Calculated properties

## CaSnO3, (110) film, about 12 Å thick (on the ordered crystal's own axes), with Pb for the outermost Ca
PBEsol+D3(BJ) results
EA: 3.8 eV

## Ba$_{3}$Sr$_{3}$Sn$_{2}$Te$_{8}$ (space group Pm, no. 6)
PBEsol0 results
calculated band-gap energy: 2.1 eV